When Rb2CaSn2Se4 in C2/m is calculated with r²SCAN+rVV10, the effective electron mass in the b direction is 0.16 m_e, the m_e* (8° from c*) is 0.55 m_e and the electron effective mass along a direction 8° from [100] is 1.8 m_e.
When chromium nickel phosphide (Cr₃NiP₂) in Pmc2₁ is calculated with r2SCAN, the per-atom electron population of the occupied Cr(3d) states is 5.2, the barycentre of the filled part of the Cr 3d band referenced to the Fermi energy is -2.34 eV, the per-atom electron population of the occupied Ni(3d) states is 8.8, the barycentre of the filled part of the Ni 3d band referenced to the Fermi energy is -2.74 eV, the per-atom electron population of the occupied P(3p) states is 3.8 and the barycentre of the filled part of the P 3p band referenced to the Fermi energy is -5.25 eV.
When intermetallic Rh₅Al₆ in Immm is calculated with r2SCAN, the cell volume per atom is 14 Å³/atom.
We ran r2SCAN on Pd6PtSi in R-3 and found that its average interband ε₂ between 800 and 2500 nm is 50.
When Pd2AuIn2 in P4/mbm is calculated with r2SCAN, the spectral reflectance R(λ) at 450 nm is 57 %, the spectral reflectance R(λ) at 550 nm is 58 %, the spectral reflectance R(λ) at 633 nm is 59 % and the spectral reflectance R(λ) at 650 nm is 59 %.
When intermetallic CoNi₅Al₆ in Cmmm is calculated with r2SCAN, the volume dependence of the magnetic moment, ∂ln m/∂ln V is 1.25 and the bulk modulus (K) is 174 GPa.
When C₁₆H₁₄O₇ in P1̄ is calculated with r²SCAN+rVV10, the electron density-of-states effective mass is 11 m_e, the N_c at room temperature is 9.6e+20 cm^-3, the gap to the next-higher conduction band is 0.06 eV, the hole eff. mass is 12 m_e, the m_h* (DOS) is 11 m_e and the effective valence band density of states (300 K) is 8.9e+20 cm^-3.
When sodium terbium indium chloride (NaTbIn₂Cl₆) in P2₁/c is calculated with r²SCAN+rVV10, the mean atoms-in-molecules (AIM) charge on Na is 0.88 e, the mean atoms-in-molecules (AIM) charge on Tb is 2.12 e, the mean atoms-in-molecules (AIM) charge on In is 0.82 e and the mean atoms-in-molecules (AIM) charge on Cl is -0.77 e.